DFT results

| crystal | symmetry | functional | result | experiment |
|---|---|---|---|---|
| Cr1 Ge1 | P2$_1$3 | DFT (r2SCAN) | density ρ 7.06 g/cm3; signed distance to the hull of all other phases (positive above) 60 meV atom⁻¹; atomization energy per atom 3.62 eV per atom; DOS(E$_F$) 0.36 per eV per atom | - |
| CsLaCe2Br10 | I4/mmm | r2SCAN+U | heat of formation -2.22 eV per atom | - |
| Mg2 P2 Zn1 | P-3m1 | DD-RSH-CAM with spin-orbit coupling | calculated bandgap difference (lowest direct − fundamental, DD-RSH-CAM) 0.94 eV | - |
| GdRuPH | P4/nmm | DFT (r2SCAN) | total magnetic moment per atom 1.79 Bohr magnetons per atom | - |
| Cl1 O1 Tl1 | Pmmn | DD-RSH-CAM with spin-orbit coupling | calculated VBM–CBM gap 2.84 eV | - |
| Al4 Ir2 Mn1 | Immm | DFT (r2SCAN) | density ρ 8.77 g/cm3; signed distance to the hull of all other phases (positive above) 192 meV atom⁻¹; atomization energy per atom 5.14 eV per atom; DOS(E$_F$) 0.36 per eV per atom | - |
| Cl6 Co1 F1 Li4 | F-43m | hybrid DFT (HSE06) | calculated VBM–CBM gap 3.00 eV | - |
| As1 Br5 Mg2 Mn2 | Cmmm | r2SCAN+U+rVV10 | calculated VBM–CBM gap 1.54 eV | - |
| Ga2CrS4 | C2/m | r2SCAN+rVV10 | density ρ 3.77 g/cm3; signed distance to the hull of all other phases (positive above) 61 meV atom⁻¹; atomization energy per atom 4.00 eV per atom | Ga2CrS4 (spinel, Fd-3m): density 4.31 g/cm³ (X-ray density) |
| Mn2Co | I4/mmm | DFT (r2SCAN) | density ρ 7.45 g/cm3; atomization energy per atom 3.96 eV per atom; DOS(E$_F$) 0.15 per eV per atom | - |
| Cl1 Nb1 S1 | R3m | hybrid DFT (HSE06) | calculated VBM–CBM gap 1.14 eV | - |
| Ag3 Ga2 Mg1 | P-3m1 | DFT (PBE) | density ρ 7.48 g/cm3; signed distance to the hull of all other phases (positive above) 24 meV atom⁻¹; atomization energy per atom 2.48 eV per atom; DOS(E$_F$) 0.28 per eV per atom | - |